DFT results

According to r²SCAN+rVV10, NiPdSi4 (P4/mmm) (remark: doubtful: the cell and its end members may not have kept one structure) has a NiSi$_{2}$–PdSi$_{2}$ mixing energy (Fm$\bar{3}$m endmembers as reference) of 14.57 meV/atom.